First-principles data

According to HSE, Ba$_2$TiNbO$_6$ in No. 225 (at 2 GPa) has a theoretical band-gap energy of 0.00 eV.
At the PBEsol+SOC level, Sc$_2$SbSe in No. 160 shows a theoretical band-gap energy of 0.00 eV.
At the HISS level, HfPtAg2 in I4/mmm shows a theoretical band-gap energy of 0.00 eV.
At the r²SCAN level, SrCd$_2$Br$_5$Cl in No. 8 shows a theoretical band-gap energy of 3.62 eV.
At the M06-SX level, MgYPdRh in No. 216 (keeping the MgYPdAu lattice) shows a theoretical band-gap energy of 0.00 eV.
According to HSE, CdB in No. 166 (keeping the MgB lattice) has a theoretical band-gap energy of 0.00 eV.
According to HSE, Bi$_4$AsPSe$_3$S in No. 8 has a theoretical band-gap energy of 0.53 eV.
According to HSE, SrNiSO$_6$ in No. 149 has a theoretical band-gap energy of 3.17 eV.